Calculated properties

Crystal	Space group	Case	Theory	Remark	Result
HfZrO4	Pc	La on Hf's site, net spin 1 μB at charge 0 and 0 μB at charge -1	r²SCAN	the same atoms are lower as another defect; the host also self-traps holes; such energies were too low in their lab check	vertical hole photoionization energy of the defect in charge state 0 1.28 eV
interstitial O2 in a-InGaZnO with In:Ga:Zn = 2:1:1	-	-	HISS	a learned potential made the glass; not checked against measurements; only 4 of 8 sites gave a value; it may sooner change its charge at most sites; a lower hop is often missed; one hop doesn't show how mobile it is; the sites that gave a value needn't be typical	standard deviation across sites next to voids of the minimum single-jump diffusion barrier of O2 (q = 0) 0.91 eV
Co(tmeda)Cl adsorbed on Co/Si-terminated CoSi2(110)	-	tmeda: tetramethylethylenediamine	rev-vdW-DF2	some starts fell apart, so it may be short-lived	shortest adsorbate-to-substrate Co–Si bond distance 2.23 Å; shortest bond from adsorbate Co to surface Co 2.52 Å; shortest adsorbate-to-substrate Cl–Co bond distance 2.27 Å; longest Co-N bond length in the adsorbate 2.20 Å; longest C-N bond length in the adsorbate 1.49 Å; d(C–C) in the adsorbate 1.51 Å
C transport along the (11-24)/[1-100] symmetric tilt grain boundary in hexagonal close-packed Ru	-	-	RPBE	the same calculation in r2SCAN missed its lab check	ΔE_sub of C relative to the most stable C state there 1.12 eV; relative energy of interstitial C, referenced to the most stable C state there 0.00 eV
bare (0001)-oriented titanium surface	-	ordered monolayer of the thiol C12H26S (R-SH → RS* + ½ H2, R = dodecyl), 5.39 molecules/nm², 2 per cell	rev-vdW-DF2	r2SCAN+rVV10's magnetism here may be an artefact; without spin, though the layer may be magnetic	number of gauche defects in the chains 0 per cell; number of adsorbate–surface bonds averaged over the molecules 4 per molecule; average S(molecule)–Ti(surface) bond distance 2.54 Å
the aqueous reaction H2O2 + In(OH)2(NHInF2(H2O))(H2O) → InF2(OOH)(H2O) + In(OH)2(NH2)(H2O)	-	undissociated molecules at 1 mol/L in pure water, no explicit solvent	LC-ωPBE-D3(BJ)/SMD//B3LYP-D4	checked against only a few measurements	ΔG of reaction (25 °C) 28.4 kJ mol⁻¹
amorphous 1:2:1 indium-gallium-zinc oxide	-	O atom (bonded to 1 In and 2 Ga; 3.23 Å from the defect) at interstitial H (charge +1; as a hydroxyl; nearest metals Zn at 2.4 Å, Ga at 2.5 Å, In at 2.7 Å, Zn at 2.8 Å and Zn at 2.9 Å)	r²SCAN	not checked against measurements; a learned potential made the glass; without the cell's charged background, about 0.2 eV higher per unit of positive charge; with the core hole its sign may differ	O 1s binding energy shift without final-state effects, relative to the O average in the defect-free film 0.25 eV; initial-state oxygen 1s core-electron binding energy minus that of the same atom without the defect 0.12 eV
hydroxylated SnO2(110) surface of rutile carrying 4.7 terminal plus 4.7 bridging OH per nm²	-	O atom (in HO2; bonded to H and O; accepting an H bond from O, donating an H bond to O) of the adsorbed product of the step OH* + H2O2 → OOH* + H2O, coverage = 0.78/nm2	r2SCAN ΔSCF on r2SCAN+rVV10 geometries	not checked against measurements; the product may have lower forms	O 1s BE shift (ref. O bound to H and O in H2O2 gas) -2.39 eV; initial-state O 1s core-level shift vs. O bonded to H and O in gas-phase H2O2 0.07 eV; core-hole screening contribution to the O 1s binding-energy shift relative to O bonded to H and O in gaseous H2O2 -2.46 eV
OH-terminated anatase TiO2(001) (4.7 terminal OH nm⁻²)	-	surface Ti atom (bonded to 5 O, and to Cl of the adsorbate; 1.6 Å below the adsorbate-free surface's top heavy atom; one of 3 alike) beside intact adsorbed HfCl4, coverage = 0.78/nm2	HSE06 ΔSCF on r2SCAN+rVV10 geometries	its lab check passed, but had no case like this; the real surface's full reconstruction is left out; its calibration, in a metal, may not carry over; less sure for a transition metal in a compound	Ti 2p3/2 core-level binding energy (CLBE, from the surface's pre-adsorption vacuum level, aligned to one measured peak) 463.61 eV
clean InP(110) slab	-	etch step *PH2 + *PH → *P + PH3(g) (PH3 forming from PH2 and a neighbouring PH; once the site has reacted with 3 HCl), surface area of 1.47 nm² per cell	RPBE//r2SCAN+rVV10	not checked against measurements; other bonds change too; the initial surface may have a lower form; the reference surface relaxed to a lower form	reaction energy to separated products at the most favourable site found 0.39 eV
bare (001) face of tetragonal W2N adopting the β-Mo2N structure	-	ordered monolayer of the amine C4H11N (R-NH2 → RNH2*, R = butyl), 3.64 molecules/nm², 2 per cell	rev-vdW-DF2	this kind of calculation missed its lab check	monolayer thickness d between the uppermost atoms of the uncoated substrate and of the molecules, neglecting H 5.5 Å
Al3InAs4	P-43m, #215	Ti_Al center, ordered alloy, at the chemical-potential limit that minimizes the defect formation energy, μ_Ti = -1.36 eV and μ_Al = -0.47 eV referenced to the elements	r2SCAN with HSE06 band edges	not checked against measurements	defect formation energy ΔH_D,q (q = +1, E_F = E_V) 0.67 eV; defect formation energy ΔH_D,q (q = 0, E_F = E_V) 1.53 eV; defect formation energy ΔH_D,q (q = -1, E_F = E_V) 3.22 eV; formation energy for E_F in the middle of the band gap 1.53 eV
Cl monomer on Rh(100)	-	-	transition-state theory on PBEsol with r2SCAN+rVV10's prefactor	the same calculation in r2SCAN+rVV10 missed its lab check on barriers	k_hop per path along the easiest direction (T = 25 °C) 5.1e+07 s⁻¹; k_hop per path along the easiest direction (T = 100 °C) 4.3e+08 s⁻¹; k_hop per path along the easiest direction (T = 250 °C) 4.8e+09 s⁻¹; k_hop per path along the easiest direction (T = 400 °C) 1.8e+10 s⁻¹
(Mg, Si)-codoped w-AlN with Mg on 16.7% and Si on 16.7% of cation sites	-	(0001) layer under equibiaxial strain of -2%, one Al32Mg8Si8N48 special quasi-random cell, domain-wall-free polarity inversion through the h-BN-like layered structure	r2SCAN+rVV10	not checked against measurements	energy barrier for polarization reversal 576.9 meV per formula unit; reaction energy of polarization switching, E_final − E_initial, without dopant rearrangement 0.7 meV per formula unit; spontaneous polarization P_s (half the switched charge along c) 144.2 μC/cm²
amorphous Ga-Zn oxide (Ga:Zn = 5:1)	-	O atom (bonded to 3 Ga; 3.11 Å from the defect) at an O vacancy holding two H (charge 0; as two H on metals; the missing O was bonded to 2 Ga and 1 Zn; nearest metals Ga at 1.7 Å, Ga at 1.9 Å, Zn at 2.0 Å, Ga at 3.0 Å and Ga at 3.2 Å)	r²SCAN	such values missed their lab check; a learned potential made the glass	¹⁷O quadrupole coupling constant (C_Q) 4.27 MHz; η (EFG) 0.42
Ti5Si3	P6_3/mcm, #193	iridium diffusing by the vacancy mechanism, substitutional on the Ti site, paired with a Ti vacancy, chemical potentials limited by the elemental phases or spontaneous vacancy formation, competing compounds neglected	optB86b-vdW on r2SCAN geometries	the same calculation in r2SCAN missed its lab check; diffusion in real samples may be far faster	activation energy for diffusion including vacancy formation in the titanium-rich limit 5.45 eV; activation energy for diffusion including vacancy formation in the silicon-rich limit 4.20 eV
the reaction Al(CH3)3* + CuCl* → Al(CH3)3Cl* + Cu* on Al/Cu-terminated η2-CuAl(001) (axes b < c < a)	-	-	harmonic transition-state theory on optB88-vdW//rev-vdW-DF2	the same calculation in rev-vdW-DF2 missed its lab check on barriers; only an estimate, as no saddle converged; further bonds break past the saddle	log10 of the forward rate constant in s⁻¹ at 200 °C, per site at unit coverages 6.7; log10 of the forward rate constant in s⁻¹ at 300 °C, per site at unit coverages 7.8; log10 of the forward rate constant in s⁻¹ at 400 °C, per site at unit coverages 8.6; log10 of the reverse rate coefficient in s⁻¹ per surface site at 300 °C, for unit coverages of the reacting species 10.4
amorphous 1:1:2 indium-gallium-zinc oxide	-	hydroxyl's O at interstitial H (charge +1)	r²SCAN	such values missed their lab check; a learned potential made the glass; some sites include a lasting rearrangement of the glass	average absolute ¹⁷O quadrupole coupling constant C_Q for the 3 sites where O is bonded to 1 In and 1 Ga 6.37 MHz; mean absolute value of C_Q(O-17) over the 3 sites bonded to 1 In, 1 Ga plus 1 Zn 5.32 MHz; average absolute ¹⁷O quadrupole coupling constant C_Q for the 9 sites where O is bonded to 1 In and 2 Zn 4.93 MHz; average absolute quadrupolar coupling constant C_Q of O-17, 3 sites bonded to 3 Zn 5.74 MHz
amorphous ternary oxide containing indium and gallium in a mole ratio of 2 to 1	-	O atom (neighbours Ga at 1.92 Å (which has 6 O), In at 2.19 Å (5 O), In at 2.22 Å (6 O), In at 2.27 Å (6 O); 3.49 Å from the defect) at an O vacancy holding one H (charge +1; as H on metal; the missing O was bonded to 2 In and 2 Ga; nearest metals In at 1.9 Å, Ga at 2.0 Å, In at 2.1 Å, Ga at 2.9 Å and Ga at 3.6 Å)	HSE06 on r2SCAN geometries	such values missed their lab check; a learned potential made the glass; includes a lasting rearrangement of the glass	¹⁷O quadrupole coupling constant (C_Q) -1.40 MHz; η (EFG) 0.86
monoclinic ZrO2	-	Ag_Zr center, net magnetization 0 μB (q = -1), 1 μB (q = -2)	r²SCAN	such energies were too low in their lab check	vertical emission energy for radiative electron capture at charge state -1 1.55 eV; vertical photoionisation energy for electron release from charge state -2 3.57 eV
low-density non-crystalline InGaZnO4 (mass density 5.53 g/cm³)	-	O atom (neighbours Ga at 1.81 Å (which has 4 O), Ga at 1.88 Å (4 O), In at 2.18 Å (4 O); 3.3 Å from the defect) at an O vacancy with one H 2.4 Å away (charge 0; as H on metal; the missing O was bonded to 2 In and 1 Zn; the metals nearest to the vacant site are In at 1.9 Å, In at 2.3 Å, Zn at 2.4 Å, In at 3.2 Å and Zn at 3.3 Å)	r²SCAN	not checked against measurements; a learned potential made the glass; this form is never the stable one in HSE06	oxygen-17 isotropic hyperfine coupling (HFC) -58.4 MHz; smallest-magnitude principal value of the ¹⁷O hyperfine tensor -51.7 MHz; ¹⁷O hyperfine principal value (intermediate in magnitude) -51.8 MHz; largest-magnitude principal value of the ¹⁷O hyperfine tensor -71.7 MHz
zinc-blende GaAs	F-43m	interstitial W, charge +3, spin 3/2, about Td symmetry, nucleus: As with 4 Ga at 2.37 to 2.47 Å, 5.06 Å from the atom with the most spin, mean of 4 alike	HSE	-	⁷⁵As NQCC 79.0 MHz; quadrupole asymmetry parameter 0.00; Voronoi spin population of the atom 0.016 electrons; s-orbital spin population in the atom's PAW sphere 0.001 electrons; p-orbital spin population in the atom's PAW sphere 0.009 electrons
gaseous NbCl5	-	name: niobium pentachloride	binary-encounter-Bethe (BEB) theory on G0W0 levels//ωB97X-D3(BJ)	not checked against measurements	maximum of the total ionization cross section σ_ion(E) for electron collisions 21.2 Å²; peak position of the electron-impact ionization cross section 69 eV
elementary step HCOOH* → CHOH* + O* on CO-covered Ir(111) with 7.8 preadsorbed CO per nm²	-	in-plane cell area 1.03 nm²	RPBE//rev-vdW-DF2	the barrier may be too high, as the path starts above the reactants' lowest state; the layer rearranges into a higher form than its reference, and a lower one may exist	apparent activation energy relative to the gas-phase reactant 2.40 eV; transition-state destabilisation relative to the clean surface, both energies referenced to the gas (positive = less stable) 1.30 eV
interstitial F at the coincidence interface of RuAl(110) with O-terminated α-quartz SiO2(0001)	-	one solute atom per 1.26 nm², matched at 10:6 surface cells, rotated by 0°, SiO2 strained by 1.1% and -1%	r²SCAN	not checked against measurements; an idealized interface, with no sites tried inside the SiO2; the partner has distorted; may not be fully relaxed; the host has moments that may be an artifact; the interface was relaxed in a higher electronic state	minimum segregation energy over all sites, referenced to an interstitial site in bulk RuAl (negative = attractive) -5.14 eV
pristine GaN (10-10) facet	-	O atom (bonded to H and C, and to Ga of the surface; donating an H bond to N) of intact adsorbed iPrOH, coverage = 1.01/nm2	HSE06 ΔSCF on r2SCAN+rVV10 geometries	not checked against measurements; at best metastable, as a reacted form is lower	O 1s CLS relative to the O bonded to H and C in gas-phase isopropanol (iPrOH) -1.04 eV
amorphous In-Ga-Zn oxide (In:Ga:Zn = 2:1:3)	-	In atom (bonded to 6 O at 2.15 to 2.36 Å), defect-free, quenched sample 4	LAK on r2SCAN geometries	such values missed their lab check, which had only other elements; a learned potential made the glass	nuclear quadrupole interaction constant C_Q(¹¹⁵In) 189 MHz
amorphous 2:3:1 indium-gallium-zinc oxide	-	O atom (neighbours Ga at 1.82 Å (which has 4 O), In at 2.05 Å (5 O), In at 2.15 Å (6 O); 1.91 Å from the defect) at an O vacancy (charge +2; the missing O was bonded to 2 In, 1 Ga and 1 Zn; nearest metals In at 2.3 Å, In at 2.6 Å, Zn at 2.7 Å, Ga at 2.7 Å and In at 3.4 Å), 1 eV smearing, energy calibration from the experimental ZnO peak position	LAK with a full core hole on r2SCAN geometries	not checked against measurements; a learned potential made the glass	X-ray absorption cross-section σ at O K-edge peak 1 of 4 1.00 Mb; O K-edge absorption cross section at the 2nd of 4 peaks 0.94 Mb; O K-edge NEXAFS cross section at the 3rd of 4 maxima 0.56 Mb; σ_abs at the 4th of 4 O K-edge maxima 0.43 Mb
NiSi	Pnma, #62	randomly placed Mg atoms on Si sites, c = 6.2/100 per lattice site, or 12% relative to Si sites only, static ions, directional average	r2SCAN + Kubo-Greenwood on PBEsol geometries	a cell changed shape, which a film might not allow	ρ_0 53.3 μΩ cm; specific residual resistivity of the defects ρ_0/c 8.5 μΩ cm per % of sites
pristine β-Si3N4(0001)	-	etch step PF3(g) → F (on 1 Si) + PF2 (on 1 N and 1 Si) (PF3 breaking its P-F bond), simulation cell of 1.50 nm²	r2SCAN+rVV10	the saddle covers only a later part of the step; the surface is metastable, as it has a lower form	change in outward dipole moment per cell from the initial surface to the transition state -0.15 e Å
additional rhodium atom in the amorphous MgSiO3 matrix	-	charge state -1, averaged over the lowest-energy site in each cell	r²SCAN	a learned potential made the glass	Bader charge on the Rh atom -0.72 e; net magnetic moment (spin) 0.0 μ_B
H-covered In0.5Ga0.5P(001)-2×2	-	band of the antisymmetric deformation of CH3 bonded to Zn (2 modes per cell) at the reacting site after the step Zn(CH3)2(g) + H* → ZnCH3* + CH4(g) (at a surface P atom; with one H on each dimer), 1.3 nm² cell	rev-vdW-DF2	not checked against measurements; the product may have lower forms	infrared intensity per cell for polarization perpendicular to the surface 0.1 km/mol